When CoCu5Al4 [C2/m] is calculated with PET-OMat-S (machine-learned potential) (remark: without LO-TO splitting), the highest Γ-point phonon frequency is 377 1/cm.
When Ir3RhCo4 [R3m] is calculated with PET-OMat-S (machine-learned potential) (remark: without LO-TO splitting), the highest Γ-point phonon frequency is 254 1/cm.
When cubic Mn<sub>2</sub>FeGa [F-43m, no. 216] is calculated with DFT-PBEsol (remark: doubtful; without LO-TO splitting), the highest Γ-point phonon frequency is 279 1/cm.
When tetragonal Ti<sub>2</sub>MoCu [P4/mmm, no. 123] is calculated with PET-MAD-S 1.6 (machine-learned potential) (remark: without LO-TO splitting), the highest Γ-point phonon frequency is 284 1/cm.
When rhombohedral Sc<sub>3</sub>CF<sub>3</sub> [R-3, no. 148] is calculated with rVV10 (remark: without LO-TO splitting), the highest Γ-point phonon frequency is 570 1/cm.
When rhombohedral Ba<sub>2</sub>AuP [R3m, no. 160] is calculated with SevenNet-0 (machine-learned potential) (remark: without LO-TO splitting), the highest Γ-point phonon frequency is 177 1/cm.
We ran PET-MAD-S 1.6 (machine-learned potential) on tetragonal SrCaCr<sub>2</sub>O<sub>8</sub> [I-4m2, no. 119] (remark: without LO-TO splitting) and found that its highest Γ-point phonon frequency is 917 1/cm.
We ran DFT-PBEsol on hexagonal ZrCoC [P-62m, no. 189] (remark: without LO-TO splitting) and found that its highest Γ-point phonon frequency is 500 1/cm.
We ran MACE-MPA-0 (machine-learned potential) on Zn2Sn2GeO8 [C2/m] (remark: without LO-TO splitting) and found that its highest Γ-point phonon frequency is 649 1/cm.
When hexagonal Ta<sub>2</sub>VFe<sub>3</sub> [P6<sub>3</sub>/mmc, no. 194] is calculated with DFT-PBEsol (remark: without LO-TO splitting), the highest Γ-point phonon frequency is 337 1/cm.
We ran PET-MAD-S 1.6 (machine-learned potential) on SrCaSn6 [R-3m] (remark: without LO-TO splitting) and found that its highest Γ-point phonon frequency is 155 1/cm.
When tetragonal RuCuAl<sub>3</sub> [I4mm, no. 107] is calculated with DFT-PBEsol (remark: without LO-TO splitting), the highest Γ-point phonon frequency is 431 1/cm.